Q: What does rev-vdW-DF2 give for the dissociation of adsorbed AlI2 into adsorbed AlI and I on Mo(321) (remark: this method missed its lab check; a bond is so stretched that an adsorbate may be little more than its pieces; no saddle, as the path falls straight to the products; the top lies below the separated reactants or products)?
A: The barrier along the proposed path, relative to the adsorbed reactant is -0.06 eV.

Q: What does RPBE//rev-vdW-DF2 give for Co(PF2)(PF3)2(ads) → Co(PF3)2(ads) + PF2(ads) on mixed-terminated (Al/Co) CoAl(110) (remark: the program warned about an electronic state; no saddle, as the path falls straight to the products)?
A: The barrier along the proposed path, relative to the adsorbed reactant is 0.22 eV.

Task: estimate the rev-vdW-DF2 result for Ru(cyclo[C(CHCH3)CHCHCHCHCH])(chd)* dissociation on Ru(10-11) (forming Ru(chd)* + cyclo[C(CHCH3)CHCHCHCHCH]*) (chd: 1,3-cyclohexadiene) (remark: this method missed its lab check; no saddle, and the path may rise further).
Answer: barrier along the proposed path, relative to the adsorbed reactant 0.29 eV

Q: What does optB88-vdW//rev-vdW-DF2 give for the reaction Al(CH3CH(CH2)CH3)2I* → Al(CH3CH(CH2)CH3)I* + CH3CH(CH2)CH3* on Al-terminated θ-CuAl2(001) (remark: the same calculation in rev-vdW-DF2 missed its lab check; an earlier saddle may be higher; no saddle was found on the path)?
A: The barrier along the proposed path, relative to the adsorbed reactant is 0.27 eV and the apparent activation energy along the proposed path, relative to the reactant in the gas phase is -1.56 eV.